## V4ZrHf3C6N2 (Pm, #6)
r2SCAN+SOC results
remark: doubtful: it includes the strain energy of another functional's geometry
formation energy: -1.01 eV/atom

## CaV2O5 (Pmmn)
HSE06 results
remark: doubtful
theoretical widest gap near the Fermi level: 3.261 eV